DFT results

LiAlH4 (Cmmm) by r2SCAN+rVV10 → density 1.24 g/cm³, energy above competing phases 10 meV/atom, cohesive energy 2.68 eV/atom [observed: LiAlH4 (P21/c): cohesive energy = 1472.7 kJ/mol, or 2.5439 eV per atom (standard enthalpy of atomisation at 298 K); LiAlH4 (phase not stated): density = 0.917 g/cm³ (298 K, monoclinic)]
orthorhombic Pt2PdIr2Li5 (#38) by r2SCAN+rVV10 → density 11.40 g/cm³, energy above competing phases 30 meV/atom, cohesive energy 4.37 eV/atom, states at Fermi level 0.36 per eV per atom
tetragonal Rb3Cl2F3 (#123) by DFT-r2SCAN → density 3.27 g/cm³, energy above competing phases 6 meV/atom, cohesive energy 3.15 eV/atom
tetragonal Re2CaP2 (#139) by DFT-r2SCAN → density 9.44 g/cm³, cohesive energy 5.35 eV/atom, states at Fermi level 0.666 per eV per atom
monoclinic UBaO2F4 (#12) by DFT-r2SCAN → density 6.14 g/cm³, energy above competing phases -14 meV/atom, cohesive energy 5.84 eV/atom
zinc-blende NaCl by DFT-r2SCAN → density 1.65 g/cm³, energy above competing phases 113 meV/atom, cohesive energy 3.17 eV/atom [observed: NaCl (halite, Fm-3m): density = 2.17 g/cm³ (298 K); NaCl (rock-salt, Fm-3m): cohesive energy = 3.4 eV per atom]
orthorhombic CdSr2SbP (#36) by r2SCAN+rVV10 → density 4.88 g/cm³, energy above competing phases 3 meV/atom, cohesive energy 3.37 eV/atom
hexagonal GaNb2TaB4 (#187) by DFT-PBEsol → density 8.98 g/cm³, states at Fermi level 0.35 per eV per atom
tetragonal ThNBr (#129) by optB86b-vdW → density 8.57 g/cm³, energy above competing phases -310 meV/atom
orthorhombic BiBa2Sb2 (#71) by r2SCAN+rVV10 → density 6.60 g/cm³, energy above competing phases -4 meV/atom, cohesive energy 3.54 eV/atom, states at Fermi level 0.43 per eV per atom
orthorhombic Li4NaI5 (#36) by r2SCAN+rVV10 → density 3.35 g/cm³, energy above competing phases 24 meV/atom, cohesive energy 2.85 eV/atom
trigonal CaAs2O6 (#162) by r2SCAN+rVV10 → density 4.64 g/cm³, energy above competing phases -96 meV/atom, cohesive energy 4.82 eV/atom
orthorhombic VCuO2F2 (#63) by r2SCAN+rVV10 → density 4.80 g/cm³, energy above competing phases 23 meV/atom, cohesive energy 5.03 eV/atom
tetragonal HgSr2 (#139) by DFT-r2SCAN → density 5.34 g/cm³, energy above competing phases -7 meV/atom, cohesive energy 1.77 eV/atom, states at Fermi level 0.69 per eV per atom
orthorhombic AlPdYb (#63) by DFT-r2SCAN → density 8.58 g/cm³, energy above competing phases 43 meV/atom, cohesive energy 4.05 eV/atom, states at Fermi level 0.86 per eV per atom
monoclinic AlCl3 (#12) by r2SCAN+rVV10 → density 2.52 g/cm³, energy above competing phases -530 meV/atom, cohesive energy 3.76 eV/atom [observed: density = 2.4 g/cm³ (298 K), cohesive energy = 333.6 kcal/mol]
hexagonal CuKTe (#194) by r2SCAN+rVV10 → density 4.56 g/cm³, energy above competing phases 2 meV/atom, cohesive energy 3.21 eV/atom
orthorhombic MgB2C2 (#60) by DFT-r2SCAN → density 2.45 g/cm³, energy above competing phases 23 meV/atom, cohesive energy 6.07 eV/atom
tetragonal Sn3PdNa2 (#123) by r2SCAN+rVV10 → density 6.12 g/cm³, energy above competing phases 54 meV/atom, cohesive energy 3.17 eV/atom, states at Fermi level 0.31 per eV per atom
Heusler Ni2ZrIn (Fm-3m) by DFT-r2SCAN → density 8.72 g/cm³, energy above competing phases 1 meV/atom, cohesive energy 4.79 eV/atom, states at Fermi level 0.80 per eV per atom
Ca2ZnWO6 (P21/c) by DFT-r2SCAN → density 6.07 g/cm³, energy above competing phases 16 meV/atom, cohesive energy 5.77 eV/atom
Gd3Co7Ni2B6 (Cmmm) by DFT-r2SCAN → density 9.01 g/cm³, energy above competing phases 34 meV/atom, cohesive energy 5.48 eV/atom, states at Fermi level 0.20 per eV per atom
tetragonal Ru2YSi2 (#139) by DFT-PBEsol → density 7.09 g/cm³, states at Fermi level 0.49 per eV per atom
rhombohedral InLiSe2 (#166) by r2SCAN+rVV10 → density 5.45 g/cm³, energy above competing phases 36 meV/atom, cohesive energy 3.41 eV/atom [observed: InLiSe2 (orthorhombic, Pna21): density = 4.47 g/cm³]